CsRh3S4 in P6/mmm by r2SCAN+rVV10 => mean atomic volume 24 Å³/atom
CeCoSi3 in I4mm by DFT-r2SCAN => mean atomic volume 16 Å³/atom